Calculated properties

Crystal	System	Method	Remark	Result
MoBr₄* → MoBr₃* + Br* on Mo(110) precovered with 14.3 Al/nm²	surface cell area 1.12 nm²	harmonic transition-state theory on RPBE//rev-vdW-DF2	it may split as it lands; may be too fast, as any rise to the separated fragments isn't counted	log10(kf/s⁻¹) at 200 °C 11.3; log10(kf/s⁻¹) at 300 °C 11.5; log10(kf/s⁻¹) at 400 °C 11.7
splitting of CH₃OH* into CH₃* + OH* on the mixed cobalt/silicon-terminated CoSi₂(110) surface	-	harmonic transition-state theory on rev-vdW-DF2	this method missed its lab check on barriers	log10(kf/s⁻¹) at 200 °C 2.9; log10(kf/s⁻¹) at 300 °C 4.9; log10(kf/s⁻¹) at 400 °C 6.3; log10 kb (s⁻¹ per site, unit coverages) at 300 °C -7.3; log10 of the reaction probability per incident gas molecule at 300 °C -6.0
SiHCl₃* → SiHCl₂* + Cl* on O-precovered, Si-terminated tetragonal MoSi₂(112) (12.1 O/nm²)	surface cell area 1.24 nm²	harmonic transition-state theory on RPBE//rev-vdW-DF2	the surface itself rearranges; the layer has a lower arrangement that the search missed; may include a further rebuilding of the surface; the barrier may be too low, as DFT didn't follow the whole path; the reactant is unbound in this method, so this means little	log10(kf/s⁻¹) at 200 °C -3.1; log10(kf/s⁻¹) at 300 °C -0.3; log10(kf/s⁻¹) at 400 °C 1.6
formation of cyclo[C(C)CHCHCHCH]* and H* from cyclo[C(CH)CHCHCHCH]* on the Rh(100) facet	-	harmonic transition-state theory on rev-vdW-DF2	this method missed its lab check on barriers	log10(kf/s⁻¹) at 200 °C 8.4; log10(kf/s⁻¹) at 300 °C 9.2; log10(kf/s⁻¹) at 400 °C 9.9; log10 kb (s⁻¹ per site, unit coverages) at 300 °C 7.4
reaction Al(C2H5)2(hfac)* → Al(C2H5)2* + hfac* on Al/Cu-terminated η2-CuAl(001) (axes b < c < a)	hfac: hexafluoroacetylacetonate	harmonic transition-state theory on RPBE//rev-vdW-DF2	a lower path, on which other bonds change too, may exist; only an estimate, as no saddle converged	log10(kf/s⁻¹) at 200 °C -3.7; log10(kf/s⁻¹) at 300 °C -0.6; log10(kf/s⁻¹) at 400 °C 1.6; log10 kb (s⁻¹ per site, unit coverages) at 300 °C 2.0; log10 of the reaction probability per incident gas molecule at 300 °C -15.1
Al(CH₃)₂Cl* → Al(CH₃)₂* + Cl* on Al/Rh-terminated RhAl(110) with 3.0 preadsorbed CH₂CHCH₂ per nm²	surface cell area 1.01 nm²	harmonic transition-state theory on RPBE//rev-vdW-DF2	may be too fast, as any rise to the separated fragments isn't counted	log10(kf/s⁻¹) at 200 °C 4.2; log10(kf/s⁻¹) at 300 °C 5.7; log10(kf/s⁻¹) at 400 °C 6.8; log10 of the reactive uptake coefficient at 300 °C, excluding site blocking by the layer -13.8
reaction Co(iPr-amd)2* → Co(CH3CH(CH3)NC(CH3)NC(CH3)CH3)(iPr-amd)* + H* on Co/Si-terminated CoSi(100) precovered with 2.6 CH3 per nm²	1.56 nm² cell, iPr-amd: N,N'-diisopropylacetamidinate	harmonic transition-state theory on RPBE//rev-vdW-DF2	a bond is so stretched that an adsorbate may be little more than its pieces; the barrier may be far too high, as the path may not begin at the reactant's lowest pose; may be too fast, as any rise to the separated fragments isn't counted; may be bound too weakly, as this method favours another spin; the reactant is unbound in this method, so this means little	log10(kf/s⁻¹) at 200 °C 7.8; log10(kf/s⁻¹) at 300 °C 8.8; log10(kf/s⁻¹) at 400 °C 9.6
elementary step AlH(CH₃)₂* ⟶ AlH(CH₃)* + CH₃* on Al₃Ti(110) (Al termination) precovered with 3.6 N(CH₃)₂/nm²	surface cell area 1.4 nm²	harmonic transition-state theory on optB88-vdW//rev-vdW-DF2	the same calculation in rev-vdW-DF2 missed its lab check on clean surfaces' barriers; the layer rearranges into a higher form than its reference, and a lower one may exist; an adsorbed state may be short-lived; it may split as it lands; the saddle has no imaginary mode on a rigid slab	log10(kf/s⁻¹) at 200 °C 10.6; log10(kf/s⁻¹) at 300 °C 10.9; log10(kf/s⁻¹) at 400 °C 11.0
elementary step CH₃N(CH₂)CHCH(O)N(CH₃)CH₃* + * → CH₃N(CH)CHCH(O)N(CH₃)CH₃* + H* on Co(0001)	-	harmonic transition-state theory on rev-vdW-DF2	this method missed its lab check on barriers	log10(kf/s⁻¹) at 200 °C 10.0; log10(kf/s⁻¹) at 300 °C 10.5; log10(kf/s⁻¹) at 400 °C 10.9; log10 kb (s⁻¹ per site, unit coverages) at 300 °C 7.6
the reaction HCOOH* → CHOH* + O* on Ir(111) precovered with 1.2 (EtCp) per nm²	1.61 nm² cell	harmonic transition-state theory on r2SCAN+rVV10//rev-vdW-DF2	the same calculation in rev-vdW-DF2 missed its lab check on clean surfaces' barriers	log10(kf/s⁻¹) at 200 °C 4.0; log10(kf/s⁻¹) at 300 °C 5.4; log10(kf/s⁻¹) at 400 °C 6.3; log10 kb (s⁻¹ per site, unit coverages) at 300 °C 7.0
the reaction CH3CH(CH3)NH2* → CH3CH(CH2)NH2* + H* on Al-terminated NiAl(100)	-	harmonic transition-state theory on r2SCAN+rVV10//rev-vdW-DF2	the same calculation in rev-vdW-DF2 missed its lab check on barriers	log10(kf/s⁻¹) at 200 °C 3.1; log10(kf/s⁻¹) at 300 °C 4.7; log10(kf/s⁻¹) at 400 °C 5.8; log10 kb (s⁻¹ per site, unit coverages) at 300 °C -3.2; log10 of the reaction probability per incident gas molecule at 300 °C 0.0
elementary step AlH(CH₃)₂* → AlH(CH₃)* + CH₃* on the Al/Sc termination of Al₃Sc(111) in the presence of 10.3 preadsorbed Sc atoms/nm²	surface cell area 1.16 nm²	harmonic transition-state theory on optB88-vdW//rev-vdW-DF2	the same calculation in rev-vdW-DF2 missed its lab check on clean surfaces' barriers; the program warned about an electronic state; it may split as it lands; further bonds break past the saddle	log10(kf/s⁻¹) at 200 °C 12.1; log10(kf/s⁻¹) at 300 °C 12.3; log10(kf/s⁻¹) at 400 °C 12.5
reaction Al(Me-amd)I2* → AlI2* + Me-amd* on Al/Cu-terminated θ-CuAl2(101)	Me-amd: N,N'-dimethylacetamidinate	harmonic transition-state theory on RPBE//rev-vdW-DF2	-	log10(kf/s⁻¹) at 200 °C 9.2; log10(kf/s⁻¹) at 300 °C 9.8; log10(kf/s⁻¹) at 400 °C 10.3; log10 of the reaction probability per incident gas molecule at 300 °C -9.8
reaction MoH2Cp2* → MoHCp2* + H* on Mo/N-terminated β-Mo2N(001)	-	harmonic transition-state theory on r2SCAN+rVV10//rev-vdW-DF2	the same calculation in rev-vdW-DF2 missed its lab check on barriers; an adsorbate's ring lies on the surface, and has nearly left its metal; it probably has a faster way to split	log10(kf/s⁻¹) at 200 °C 9.1; log10(kf/s⁻¹) at 300 °C 9.8; log10(kf/s⁻¹) at 400 °C 10.4; log10 kb (s⁻¹ per site, unit coverages) at 300 °C 11.0
splitting of Ru(C₂H₅)F₄* into RuF₄* + C₂H₅* on the mixed aluminum/ruthenium-terminated RuAl(110) surface	-	harmonic transition-state theory on RPBE//rev-vdW-DF2	only an estimate, as no saddle converged	log10(kf/s⁻¹) at 200 °C -3.0; log10(kf/s⁻¹) at 300 °C -0.1; log10(kf/s⁻¹) at 400 °C 1.9; log10 kb (s⁻¹ per site, unit coverages) at 300 °C -1.0
the reaction CNH* → CN* + H* on Si-terminated IrSi(011) (axes b < a < c) precovered with 15.3 Si per nm²	1.57 nm² cell	harmonic transition-state theory on r2SCAN+rVV10//rev-vdW-DF2	the same calculation in rev-vdW-DF2 missed its lab check on clean surfaces' barriers; the surface itself rearranges; an adsorbed state may be short-lived; the barrier may be far too high, as the path may not begin at the reactant's lowest pose; the layer is metastable	log10(kf/s⁻¹) at 200 °C 2.7; log10(kf/s⁻¹) at 300 °C 4.7; log10(kf/s⁻¹) at 400 °C 6.2
dissociation of adsorbed Al(CH₃CH(CH₂)CH₃)2(EtCp) into Al(CH₃CH(CH₂)CH₃)(EtCp) and CH₃CH(CH₂)CH₃, both adsorbed, on Al-terminated Ni₂Al₃(10-11)	-	harmonic transition-state theory on rev-vdW-DF2	this method missed its lab check on barriers; an adsorbate's ring lies on the surface, and has nearly left its metal; the barrier may be too low, as DFT didn't follow the whole path	log10(kf/s⁻¹) at 200 °C 5.9; log10(kf/s⁻¹) at 300 °C 7.0; log10(kf/s⁻¹) at 400 °C 7.8; log10 kb (s⁻¹ per site, unit coverages) at 300 °C 2.1
reaction AlCpI* → Al(Cp)* + I* on Al-terminated D023-ZrAl3(110)	-	harmonic transition-state theory on optB88-vdW//rev-vdW-DF2	the same calculation in rev-vdW-DF2 missed its lab check on barriers	log10(kf/s⁻¹) at 200 °C 12.3; log10(kf/s⁻¹) at 300 °C 12.3; log10(kf/s⁻¹) at 400 °C 12.4; log10 kb (s⁻¹ per site, unit coverages) at 300 °C 11.2
the reaction Si3H8* → SiH3SiH2SiH2* + H* on Si-terminated NbSi2(10-12) precovered with 9.1 Cl per nm²	1.53 nm² cell	harmonic transition-state theory on RPBE//rev-vdW-DF2	the surface itself rearranges; an adsorbed state may be short-lived; it may split as it lands; the layer has a lower arrangement that the search missed; the layer rearranges into a higher form than its reference, and a lower one may exist; the search may have missed a lower arrangement of the layer; may include a further rebuilding of the surface; the barrier may be far too high, as the top wasn't joined to the reactant; getting through the layer probably has a higher barrier; no saddle, as the path falls straight to the products; further bonds break past the saddle; the reactant is unbound in this method, so this means little	log10(kf/s⁻¹) at 200 °C -5.9; log10(kf/s⁻¹) at 300 °C -3.2; log10(kf/s⁻¹) at 400 °C -1.3
Langmuir-Hinshelwood step O* + C5H5* → OH* + cyclo[CCHCHCHCH]* on the (111) facet of Cu	-	harmonic transition-state theory on r2SCAN+rVV10//rev-vdW-DF2	the same calculation in rev-vdW-DF2 missed its lab check on barriers	log10 k_fwd (s⁻¹ per site, unit coverages) at 200 °C 1.6; log10 k_fwd (s⁻¹ per site, unit coverages) at 300 °C 3.5; log10 k_fwd (s⁻¹ per site, unit coverages) at 400 °C 4.9; log10 kb (s⁻¹ per site, unit coverages) at 300 °C 8.4
surface step ZrBr₄* + SiI₃* → ZrBr₃* + SiBrI₃* at the Si-terminated (021) surface of ZrSi₂ (axes c < a < b)	-	harmonic transition-state theory on optB88-vdW//rev-vdW-DF2	the same calculation in rev-vdW-DF2 missed its lab check on barriers; only an estimate, as no saddle converged	log10 k_fwd (s⁻¹ per site, unit coverages) at 200 °C 4.9; log10 k_fwd (s⁻¹ per site, unit coverages) at 300 °C 6.5; log10 k_fwd (s⁻¹ per site, unit coverages) at 400 °C 7.7
the reaction cyclo[CH(SiI3)CHCHCHCH]* → cyclo[CH(SiI2)CHCHCHCH]* + I* on Si/Ti-terminated C54-TiSi2(131) (axes a < b < c)	-	harmonic transition-state theory on r2SCAN+rVV10//rev-vdW-DF2	the same calculation in rev-vdW-DF2 missed its lab check on barriers; close to its periodic image, so may depend on the cell's size; it probably has a faster way to split	log10(kf/s⁻¹) at 200 °C 11.8; log10(kf/s⁻¹) at 300 °C 11.8; log10(kf/s⁻¹) at 400 °C 11.9; log10 kb (s⁻¹ per site, unit coverages) at 300 °C -8.5; log10 of the reaction probability per incident gas molecule at 300 °C 0.0
reaction SiH3N(CH3)2* → N(CH3)2* + SiH3* on Si-terminated TaSi2(10-12) precovered with 3.9 N(CH3)2 per nm²	surface cell area 1.53 nm²	harmonic transition-state theory on r2SCAN+rVV10//rev-vdW-DF2	the same calculation in rev-vdW-DF2 missed its lab check on clean surfaces' barriers; an adsorbed state may be short-lived; it may split as it lands; the barrier may be far too high, as the path may not begin at the reactant's lowest pose; the layer rearranges into a higher form than its reference, and a lower one may exist; a lower path, on which other bonds change too, may exist; may be too fast, as any rise to the separated fragments isn't counted	log10(kf/s⁻¹) at 200 °C -1.8; log10(kf/s⁻¹) at 300 °C 0.2; log10(kf/s⁻¹) at 400 °C 1.6
the reaction CH3CH(CH3)NCHCHNC(CH3)CH3* + O* → CH3CH(CH3)NCHCNC(CH3)CH3* + OH* on Ni(111)	-	harmonic transition-state theory on RPBE//rev-vdW-DF2	-	log10 k_fwd (s⁻¹ per site, unit coverages) at 200 °C 4.2; log10 k_fwd (s⁻¹ per site, unit coverages) at 300 °C 5.9; log10 k_fwd (s⁻¹ per site, unit coverages) at 400 °C 7.0; log10 kb (s⁻¹ per site, unit coverages) at 300 °C 4.8
elementary step CH₂C(OH)CHCO* + * → CH₂C(O)CHCO* + H* on Pt(111)	-	harmonic transition-state theory on RPBE//rev-vdW-DF2	-	log10(kf/s⁻¹) at 200 °C 7.9; log10(kf/s⁻¹) at 300 °C 8.8; log10(kf/s⁻¹) at 400 °C 9.4; log10 kb (s⁻¹ per site, unit coverages) at 300 °C 10.1; log10 of the reaction probability per incident gas molecule at 300 °C 0.0
AlI₃* → AlI₂* + I* on Ta-precovered, Al-terminated Al₃Ta(110) (17.9 Ta/nm²)	surface cell area 1.4 nm²	harmonic transition-state theory on RPBE//rev-vdW-DF2	an adsorbed state may be short-lived; it may split as it lands; may be too fast, as any rise to the separated fragments isn't counted; further bonds break past the saddle	log10(kf/s⁻¹) at 200 °C 11.7; log10(kf/s⁻¹) at 300 °C 11.8; log10(kf/s⁻¹) at 400 °C 11.9
the reaction Ru(cymene)(chd)* → Ru(chd)* + cymene* on Ru(10-15) precovered with 5.9 NH per nm²	1.69 nm² cell, chd: 1,3-cyclohexadiene, cymene: p-cymene	harmonic transition-state theory on optB88-vdW//rev-vdW-DF2	the same calculation in rev-vdW-DF2 missed its lab check on clean surfaces' barriers; the layer rearranges into a higher form than its reference, and a lower one may exist; an adsorbate's ring lies on the surface, and has nearly left its metal; an adsorbed state may be short-lived; the barrier may be far too high, as the path may not begin at the reactant's lowest pose; the search may have missed a lower arrangement of the layer; may be too fast, as any rise to the separated fragments isn't counted	log10(kf/s⁻¹) at 200 °C 1.8; log10(kf/s⁻¹) at 300 °C 3.8; log10(kf/s⁻¹) at 400 °C 5.2
reaction Ni(CH2CHCH)(Cp)* → Ni(Cp)* + CH2CHCH* on Ni-terminated δ-Ni2Si(100) (axes b < a < c)	-	harmonic transition-state theory on r2SCAN+rVV10//rev-vdW-DF2	the same calculation in rev-vdW-DF2 missed its lab check on barriers; an adsorbate's ring lies on the surface, and has nearly left its metal	log10(kf/s⁻¹) at 200 °C 9.2; log10(kf/s⁻¹) at 300 °C 9.9; log10(kf/s⁻¹) at 400 °C 10.4
the reaction SiHF3* → SiHF2* + F* on Si/Ti-terminated Ti5Si3(0001)	-	harmonic transition-state theory on RPBE//rev-vdW-DF2	the program warned about an electronic state; the barrier may be too low, as DFT didn't follow the whole path; it probably has a faster way to split	log10(kf/s⁻¹) at 200 °C 11.1; log10(kf/s⁻¹) at 300 °C 11.4; log10(kf/s⁻¹) at 400 °C 11.7; log10 kb (s⁻¹ per site, unit coverages) at 300 °C 2.6; log10 of the reaction probability per incident gas molecule at 300 °C 0.0
reaction Hf(CH3O)(MeCp)(CH3)* → Hf(CH3O)(CH3)* + (MeCp)* on Si-terminated HfSi(210) (axes b < c < a)	-	harmonic transition-state theory on r2SCAN+rVV10//rev-vdW-DF2	the same calculation in rev-vdW-DF2 missed its lab check on barriers; the barrier may be too low, as DFT didn't follow the whole path; a much lower path may exist	log10(kf/s⁻¹) at 200 °C -9.0; log10(kf/s⁻¹) at 300 °C -5.1; log10(kf/s⁻¹) at 400 °C -2.3; log10 kb (s⁻¹ per site, unit coverages) at 300 °C 5.2
MoF₆(ads) → MoF₅(ads) + F(ads) on Mo₃Si(110) (Si termination, Si precoverage 8.9 nm⁻²)	surface cell area 1.35 nm²	harmonic transition-state theory on optB88-vdW//rev-vdW-DF2	the same calculation in rev-vdW-DF2 missed its lab check on clean surfaces' barriers; may be too fast, as any rise to the separated fragments isn't counted; further bonds break past the saddle	log10(kf/s⁻¹) at 200 °C 8.8; log10(kf/s⁻¹) at 300 °C 9.4; log10(kf/s⁻¹) at 400 °C 9.8; log10 of the reaction probability per incident gas molecule at 300 °C 0.0